When Sr<sub>2</sub>CaMgF<sub>8</sub> (I4/mmm) is calculated with HSE03 (remark: doubtful: it includes the strain energy of another functional's geometry), the mixing enthalpy with respect to P4/mmm SrCaF<sub>4</sub> and P4/mmm SrMgF<sub>4</sub> is 4.103 meV atom⁻¹.